Simulation summary

normal As–As bond in the vicinity of the In0.5Ga0.5As(001)/Al2O3 interface (In0.5Ga0.5As with As termination), 1.2 Å into the In0.5Ga0.5As from interface 1, the upper As-terminated (001) face of In0.5Ga0.5As against Al2O3, at a site bonded to 1 As + 1 Ga + 1 In / HISS (remark: one site in one model; shallow levels aren't counted) / stable charge with the Fermi level at the VBM of In0.5Ga0.5As 1 e / stable charge with the Fermi level at the CBM of In0.5Ga0.5As 0.00 e